We ran hybrid DFT (HSE06) on Ni4Cd3Al in I4/mmm (remark: without LO-TO splitting) and found that its highest zone-center phonon is 259 cm-1. We ran DFT-PBEsol on Y2Sn3 in Cmcm (remark: without LO-TO splitting) and found that its highest zone-center phonon is 200 cm-1.